near-interfacial V_O in an amorphous Al2O3/SiO2 bilayer, both layers amorphous, at a depth of 0.5 Å in amorphous Al2O3 from interface 2; DFT-HSE06 (remark: one site in one model; includes a wider rearrangement of the stack; a lower structure may be missing; this method missed its lab check); defect level (+2/0) above EV of a-Al2O3: 3.42 eV